Simulation summary

[HSE06 hybrid DFT] HfO2 [Pca21], C on O's site next to a vacancy of O, charge +1, spin 1/2, on the O site with 4 Hf at a mean 2.18 Å and the O site with 4 Hf at a mean 2.18 Å, about C1 symmetry, nucleus: Hf with 5 O at 2.04 to 2.20 Å and 1 C at 2.18 Å, 2.18 Å from the atom with the most spin (remark: this charge is never the stable one; the electron may be partly the host's own): atomic spin population (Voronoi partitioning) = 0.007 electrons, local s-channel spin population (PAW-sphere projection) = -0.001 electrons, Nd↑ − Nd↓ in the atom's PAW sphere = 0.005 electrons